Calculated properties

r2SCAN meta-GGA gives K5H3F2 (space group C2/m) an average volume per atom of 20.7 Å³/atom. r2SCAN meta-GGA gives Y₅Cu₂Al (space group #140) an average volume per atom of 24.9 Å³/atom. r2SCAN meta-GGA predicts that Fe6Pd12Cu (space group R-3) has an average volume per atom of 14.1 Å³/atom. r2SCAN meta-GGA predicts that Rb₂MgZn₂S₄ (space group #12) has an average volume per atom of 23.5 Å³/atom.